Simulation summary

transition-state theory on r2SCAN+rVV10 gives tetrakis(dimethylamido)hafnium adsorbed on a full inhibitor layer of methanesulfonic acid (bound by MeSO3H → CH3SO3* + ½ H2; 5.7 per nm²) on bare Ru(0001) (1.57 nm² cell, gas at 10 Pa) (remark: not checked against measurements; with estimated vibrations) a base-10 logarithm of the equilibrium fractional coverage of the intact adsorbate at 250 °C, without reactions of -9.3.

r²SCAN predicts that an H atom (neighbours In at 1.97 Å (which has 4 O), In at 1.98 Å (5 O), In at 2.40 Å (4 O); nearest O at 2.43 and 2.50 Å) at an O vacancy holding one H (charge 0; as H on metal; the missing O was bonded to 3 In and 1 Zn; nearest metals In at 1.8 Å, Zn at 2.2 Å, In at 2.5 Å, In at 2.7 Å and In at 2.8 Å) in low-density a-InGaZnO$_4$ (ρ = 5.53 g/cm³) (remark: not checked against measurements; a learned potential made the glass; it may ionize in a larger cell; this form is never the stable one in HSE06) has an A$_{iso}$(¹H) of 71.3 MHz, a weakest principal hyperfine coupling to the hydrogen-1 nucleus of 68.1 MHz, a ¹H hyperfine coupling tensor principal component (intermediate in magnitude) of 68.5 MHz and a principal hyperfine parameter A$_{ii}$ of ¹H (largest in magnitude) of 77.3 MHz.

PBEsol at r2SCAN's lattice predicts that the (O$_{i}$ + Zn$_{Si}$) complex in c-Si (charge 0, C2v symmetry, local vibrational mode: the only one) has a harmonic vibrational frequency (64-site supercell, single k-point) of 741 1/cm.

B2GP-PLYP-D3(BJ)//ωB97X-D3(BJ) gives gaseous P(NH2) (name: amidophosphorus) (remark: not checked against measurements) an anion vertical detachment energy of 0.53 eV.

transition-state theory on r2SCAN+rVV10 predicts that the reaction Si-N + HF → Si-F + H-N of one molecule with one Si-N bond in amorphous hydrogenated silicon carbonitride (a-SiCN:H) containing 21 at.% hydrogen (Si$_{46}$N$_{32}$C$_{26}$H$_{28}$ model) (at one 1.79 Å bond picked for a low product, with the attacked Si bonded to 1 H and 3 N, and the leaving N to 3 Si at angles of 89° and 120° to the bond) (remark: not checked against measurements; the glass is a bond-switching model; this glass's gap and easiest reactions may be those of defects; may be several orders of magnitude too high; the highest of 2 saddles; no tunnelling or back reaction) has a log10 of the rate constant in s⁻¹ from the pre-reaction complex at 25 °C of -0.8 and a log10 of the reaction rate per bond in s⁻¹ at 25 °C, in equilibrium with the gas at 1 bar of -0.8.

LDA on r2SCAN+rVV10 geometries predicts that a free-standing HfO$_2$ slab (parent phase: polar orthorhombic Pca21, orientation: (001), cation layers: 6) (polar axis c, 1×2 cell, with 2 × (OH⁻ added on the positive face and H⁺ added on the negative face), doped with 1 Ba for Hf and 1 O vacancy per 52 Å² cell, dopants in the outermost cation layer at the polarization's negative face) (remark: the same calculation in r2SCAN+rVV10 missed its lab check; the doped film is only metastable with the dopants in the middle; includes a lasting rearrangement of the host with the dopants in the middle) has a segregation energy from the film's middle (negative if favorable) of -2.673 eV per Ba.

ωB97M-V//ωB97X-D3(BJ) gives e + SFBr → F + SBr+ + 2e (dissociative ionization, gas phase) (remark: not checked against measurements) a thermochemical reaction threshold ΔE(0 K) of 12.89 eV.

r²SCAN gives diffusion of interstitial tantalum in HfZrO$_4$ [Pc] (an ordered alloy, path: the lowest for long-range travel along one line, charge +2) (remark: a rival form or path lies close; the supercell may bias an open shell's anisotropy; not checked against measurements) a lowest principal component of the activation elastic dipole tensor, transition state minus the orientation average of the ground state (positive if the crystal expands) of -6.6 eV, a ΔP$_2$ (ΔP$_1$ ≤ ΔP$_2$ ≤ ΔP$_3$), principal values of the saddle-point elastic dipole minus the orientation-averaged ground-state dipole, positive = expansive of 0.8 eV and a largest eigenvalue of ΔP$_{ij}$ = P$_{ij}$(saddle) − ⟨P$_{ij}$(ground state)⟩ averaged over orientations (positive for lattice expansion) of 20.3 eV.

ωB97M-V//ωB97X-D3(BJ) gives gaseous InCl3(NMe3) (name: trichloro(trimethylamine)indium) an In 5s contribution to the orbital occupied by the extra electron at the optimized anion geometry of 44 %, a Cl 3p contribution to the orbital occupied by the extra electron at the optimized anion geometry of 34 %, an In 5p contribution to the orbital occupied by the extra electron at the optimized anion geometry of 14 % and a r$_{rms}$ of the extra electron's orbital in the relaxed anion of 2.3 Å.

LAK on r2SCAN geometries predicts that an O atom (bonded to 3 In and 1 Ga; 3.51 Å from the defect) at interstitial H (charge +1; as a hydroxyl; nearest metals In at 2.6 Å, Zn at 2.6 Å, In at 2.7 Å, In at 2.8 Å and Ga at 3.2 Å) in a-In–Ga–Zn–O with cation ratio In:Ga:Zn = 4:1:1 (remark: such values missed their lab check; a learned potential made the glass) has a ¹⁷O quadrupole coupling constant (C_Q) of -2.70 MHz.

r2SCAN+rVV10 gives Au on Sn's site in α-SnO [P4/nmm] a no. of unpaired electrons for defect charge -1 of 0.0, a no. of unpaired electrons for defect charge -2 of 1 and an on-site magnetic moment of Au in the -2 charge state, integrated over the PAW sphere of 0.08 μ_B.

RPBE + harmonic transition-state theory on rescaled rev-vdW-DF2 geometries and vibrations predicts that inward transport of atomic fluorine at the CoSi$_2$ (111) facet terminated by silicon (the most weakly bound atom of an adsorbed layer of 10.1 F atoms/nm² (5 per cell), with the others left on the surface, from its most stable site up to 2.58 Å deep to that 2.58 to 5.16 Å deep) (remark: not checked against measurements; the thin clean slab is slightly more stable with its upper planes slid; a whole plane shifted sideways, so it may depend on the slab's size; metastable, as a structure with a displaced host atom lies lower) has a log₁₀[k(200 °C)/s⁻¹] of 7.4, a log₁₀[k(300 °C)/s⁻¹] of 8.3 and a log₁₀[k(400 °C)/s⁻¹] of 9.0.

PBEsol gives random substitution of silicon by phosphorus in NiSi [Pnma] (12.0 per 100 lattice sites, or 24% of the Si sites) a typical nearest-neighbor distance d(P–P) of 3.19 Å, a typical d$_{NN}$(P→Si) of 2.64 Å, a typical d$_{NN}$(P→Ni) of 2.21 Å, a typical nearest-neighbor distance d(Si–Si) of 2.64 Å, a typical d$_{NN}$(Si→Ni) of 2.27 Å and a typical nearest-neighbor distance d(Ni–Ni) of 2.61 Å.

harmonic transition-state theory on RPBE//rev-vdW-DF2 gives the reaction TaNBr2* → TaNBr* + Br* on N-terminated ε-TaN(10-11) a base-10 logarithm of the forward reaction rate constant in s⁻¹ at 200 °C of 8.3, a base-10 logarithm of the forward reaction rate constant in s⁻¹ at 300 °C of 9.0, a base-10 logarithm of the forward reaction rate constant in s⁻¹ at 400 °C of 9.5 and a 300 °C reverse rate constant per site at unit coverages, log10(k/s⁻¹) of 7.7.

HSE06 on r2SCAN+rVV10 geometries gives tetragonal (P42/nmc) Hf0.5Zr0.5O2 with Al on 12.5% of the cation sites and Ta on 12.5% of the cation sites (stress-free, one quasi-random Hf12Zr12Al4Ta4O64 cell) (remark: not checked against measurements; the tetragonal cell is distorted, and is tetragonal only on average) an offset of the highest occupied level from that of the polar Pca2_1 phase, aligned at the anions of -0.24 eV and a conduction band minimum relative to that of the polar Pca21 phase (aligned at the anions) of -0.22 eV.

PBEsol predicts that a 3-atom Rh cluster on bare C54-TiSi2(001) (lowest form found, including any reaction with the surface) (remark: the same calculation in r2SCAN+rVV10 missed its lab check; may include a change of the surface itself; it reacts with the surface, and a lower structure may well be missing; the thin slab distorts; the surface is metastable, as it has a lower form) has a per-atom dissociation energy of the supported cluster into isolated adatoms of -0.39 eV.

r²SCAN gives a Ti$_{i}$ center in m-HfO$_2$ (net spin 1 μB at charge -1 and 0 μB at charge -2) (remark: one charge would lose its carrier to a band; this method missed its lab check) a (-/2-) double acceptor level above the valence band of 4.64 eV and a (-/2-) double acceptor level below the conduction band of -0.06 eV.

ωB97M-V//r2SCAN+rVV10 predicts that the reaction O-H* + HfCp2Cl2 → O-Hf(C5H5)Cl2* + CpH (HfCp2Cl2 = dichlorobis(cyclopentadienyl)hafnium) at a full inhibitor layer of (dimethylamino)trimethylsilane (bound by SiMe3(NMe2) + H* → SiC3H9* + C2H7N; 2.8 per nm²), less one molecule per cell, on amorphous SiO2 with 4.1 OH per nm² (1.45 nm² cell) (remark: not checked against measurements; one patch of a glass that a learned potential made; the slab has a lower form) has a transition-state energy relative to the separated reactants of 1.22 eV, an E$_{TS}$ − E$_{IS}$, with the adsorbed state as initial state (IS) of 2.21 eV, a transition-state energy difference between the inhibited and uninhibited surfaces (inhibited − uninhibited, each at its best site) of 1.03 eV, an energy of the adsorbed products relative to the separated reactants of -0.02 eV and a ΔE$_r$ for non-interacting reactants going to non-interacting products of 0.03 eV.

PBEsol on rescaled r2SCAN geometries predicts that a freestanding 0.74-nm-thick (111)-oriented thin film of NiAl [Pm$\bar{3}$m] (9 atomic layers, both faces Al-terminated, with 7.1 H atoms/nm² adsorbed in an ordered layer on the top face) (remark: this method missed its lab check on elements' work functions) has a mean work function φ (upper and lower surfaces) of 4.20 eV.

HSE06-D3(BJ)//r2SCAN+rVV10 predicts that the etch step (*N)2SiF2 + HF(g) + HF(g) → (*N)SiF3 + *NH + HF(g) (HF breaking the Si-N back bond, with a second HF as the proton's relay; once the site has reacted with 1 HF) on amorphous Si$_3$N$_4$ functionalized with NH$_2$ (4.3/nm²) and NH (4.3/nm²) (at the Si that starts bonded to F at 1.59, F at 1.61, N at 1.73 and N at 1.75 Å, whose 1.73 Å bond breaks, 1.16 nm² cell) (remark: one patch of a glass that a learned potential made; one site of one small amorphous model; the surface is metastable, as it has a lower form) has a computed HOMO–LUMO gap of the thin slab before the step, including surface states of 4.71 eV, an E$_{HOMO}$ − E$_{vac}$ of the slab before reaction of -5.53 eV and an energy of the lowest unoccupied state of the initial slab, referenced to vacuum of -0.82 eV.

r2SCAN+rVV10//rev-vdW-DF2 predicts that solid C12H24Si3 (SMILES C[Si](C)(C)C#C[Si](C)(C)C#C[Si](C)(C)C) (molecular crystal, space group Fdd2, 2 formula units per primitive cell) (remark: the same calculation in rev-vdW-DF2 missed its lab check on differences between like compounds) has a sublimation energy at 0 K without ZPE of 110.8 kJ mol⁻¹ and an enthalpy of sublimation at 298 K, estimated as the static sublimation energy minus 2RT of 105.8 kJ mol⁻¹.

r2SCAN+rVV10 predicts that TiO$_2$ in the rutile structure with Y on 1 of the Ti sites and H on 1 of the interstitial sites in 16 formula units (lowest arrangement found, stress-free, space group P1) (remark: not checked against measurements; the rutile cell can't hold a distortion that may lower it) has an average bond length d$_{av}$ of Ti of 1.951 Å, a shortest Ti bond length of 1.846 Å, an effective CN of Ti atoms of 5.8, a maximum atomic displacement of Ti relative to its ideal position of 0.22 Å, an average bond length d$_{av}$ of Y of 2.193 Å and a shortest Y bond length of 2.178 Å.

scalar-relativistic MP2 predicts that the Rb–Sb pair (neutral atoms, isolated) (lowest electronic state found, spin-unrestricted) (remark: unlike r2SCAN's) has a net number of unpaired electrons at 2.4 Å of 0.00.

HISS predicts that substitutional F on the O site in amorphous Ga-Zn-O (Ga:Zn = 5:1) (at an O site originally bonded to Ga at 1.85 Å, Ga at 1.85 Å, Ga at 1.89 Å, Fermi level at the conduction band minimum, against ½F2 and ½O2) (remark: a learned potential made the glass; not checked against measurements; one site in one model; the ion has left its site, so it's more like an interstitial near a neutral vacancy) has a formation energy in charge state -1 of 0.06 eV.